Zn<sub>2</sub>Si<sub>2</sub>AsP<sub>3</sub> (30-1) (C2, #5); DFT-r2SCAN; specific surface energy: 0.95 J m⁻²